Calculated properties

We ran r2SCAN+rVV10 on a shorted capacitor of wurtzite Al0.67Sc0.33N (0001) between Pd(110) electrodes (8 cation planes thick, ordered alloy with zigzag chains of the rarer cation, fcc Pd strained to fit the film, abrupt single-domain model, planes counted from the interface that the polarization points away from) (remark: not checked against measurements; the electrode is strained by up to 5.6%; an electrode reconstructed) and found that its density of states at the Fermi level in cation plane 1 is 0.027 per eV per cation, its density of states at the Fermi level in cation plane 2 is 0.0064 per eV per cation, its density of states at the Fermi level in cation plane 3 is 0.00071 per eV per cation, its density of states at the Fermi level in cation plane 4 is 0.00021 per eV per cation, its density of states at the Fermi level in cation plane 5 is 0.00031 per eV per cation and its density of states at the Fermi level in cation plane 6 is 0.0016 per eV per cation.
When the short-circuited TiN(111)/Pca2_1-Hf₀.₅Zr₀.₅O₂(001)/TiN(111) heterostructure with each electrode terminated by its Ti plane (8 cation planes thick, ordered alloy, rock-salt TiN strained to fit the film, abrupt single-domain model, polarization counted from cubic fluorite, polarized from bottom to top, with one added H atom in the top electrode, one per 79 Å², neutral cell, planes counted from the interface that the polarization points away from) is calculated with r2SCAN+rVV10 (remark: not checked against measurements; the film became distorted at an interface), the density of states at the Fermi level in cation plane 1 is 0.24 per eV per cation, the density of states at the Fermi level in cation plane 2 is 0.013 per eV per cation, the density of states at the Fermi level in cation plane 3 is 0.0019 per eV per cation, the density of states at the Fermi level in cation plane 4 is 0.00034 per eV per cation, the density of states at the Fermi level in cation plane 5 is 0.0013 per eV per cation and the density of states at the Fermi level in cation plane 6 is 0.016 per eV per cation.
We ran r2SCAN+rVV10 on a shorted thin-film capacitor of wurtzite-structured GaN(0001) with V-terminated VN(111) as top and bottom electrodes (8 cation planes thick, rock-salt VN strained to fit the film, single domain, planes counted from the interface that the polarization points away from) (remark: not checked against measurements; an interface reacted) and found that its density of states at the Fermi level in cation plane 1 is 0.060 per eV per cation, its density of states at the Fermi level in cation plane 2 is 0.0083 per eV per cation, its density of states at the Fermi level in cation plane 3 is 0.0018 per eV per cation, its density of states at the Fermi level in cation plane 4 is 0.00057 per eV per cation, its density of states at the Fermi level in cation plane 5 is 0.00052 per eV per cation and its density of states at the Fermi level in cation plane 6 is 0.0028 per eV per cation.
When the short-circuited W(110)/Pca2_1-Hf₀.₅Zr₀.₅O₂(001)/W(110) heterostructure (8-cation-plane ordered-alloy film, bcc W electrodes strained to the film's in-plane lattice, abrupt monodomain model, P referenced to cubic fluorite, P pointing up (bottom to top), one H interstitial between cation planes 1 and 2 counted from the bottom, 1 per 79 Å², charge-neutral supercell, layers numbered from the interface P points away from) is calculated with r2SCAN+rVV10 (remark: not checked against measurements), the density of states at the Fermi level in cation plane 1 is 0.12 per eV per cation, the density of states at the Fermi level in cation plane 2 is 0.0070 per eV per cation, the density of states at the Fermi level in cation plane 3 is 0.00035 per eV per cation, the density of states at the Fermi level in cation plane 4 is 2.7e-05 per eV per cation, the density of states at the Fermi level in cation plane 5 is 5.2e-05 per eV per cation and the density of states at the Fermi level in cation plane 6 is 0.00061 per eV per cation.